Within r2SCAN, the (111) surface of fcc Ca is found to have a r2SCAN molecular adsorption energy of NH₃ of -0.72 eV.
The (111) surface of ZnGa₃ (Pm-3m) was studied in r2SCAN, where its r2SCAN molecular adsorption energy of NH₃ equals -0.35 eV.
Within r2SCAN, the (201) surface of Sc₃InS (Pnma) is found to have a r2SCAN molecular adsorption energy of NH₃ of -1.31 eV.
The (111) surface of Ta₃CoAl₂C (Fd-3m) was studied in r2SCAN, where its r2SCAN molecular adsorption energy of NH₃ equals -1.33 eV.
Within r2SCAN, the (001) surface of stannite Cu₂CdGeTe₄ is found to have a r2SCAN molecular adsorption energy of NH₃ of -0.59 eV.
The (10-10) surface of Sc2SbTe (P63/mmc) was studied in r2SCAN, where its r2SCAN molecular adsorption energy of NH₃ equals -1.18 eV.
Within r2SCAN, the (010) surface of Sr₃In₃Al₂ (Cmcm) is found to have a r2SCAN molecular adsorption energy of NH₃ of -0.76 eV.
Within r2SCAN, the (001) surface of La2CoSb4 (P-4m2) is found to have a r2SCAN molecular adsorption energy of NH₃ of -0.66 eV.